Computed values

Ti2Ta2NbWCo2 in P-4m2, tetragonal, superlattice, 2/2 stacking by PBEsol => electronic density of states near the Fermi level (within about 0.4 eV) 0.810 states/eV per atom
Hf4GaGe in P4/mbm, tetragonal, superlattice, 2/2 stacking by r2SCAN (remark: doubtful) => electronic density of states near the Fermi level (within about 0.4 eV) 0.660 states/eV per atom
BaHgGe in P63/mmc by LDA => electronic density of states near the Fermi level (within about 0.4 eV) 0.359 states/eV per atom
marcasite-type OsN2 by HSEsol => electronic density of states near the Fermi level (within about 0.4 eV) 0.144 states/eV per atom
SrMg2CuIn in I4mm, tetragonal by vdW-DF-cx => electronic density of states near the Fermi level (within about 0.4 eV) 0.597 states/eV per atom
FeCoGaGe in P4/nmm, tetragonal, superlattice, 1/1 stacking by r2SCAN => electronic density of states near the Fermi level (within about 0.4 eV) 0.469 states/eV per atom
Ti2CuZn3 in R-3m, rhombohedral by PBEsol => electronic density of states near the Fermi level (within about 0.4 eV) 0.718 states/eV per atom, spin polarization near E_F -3.66 %, largest atomic spin magnetic moment 0.980 Bohr magnetons
Hf2AuAl in I4/mmm, tetragonal by TPSS => electronic density of states near the Fermi level (within about 0.4 eV) 0.824 states/eV per atom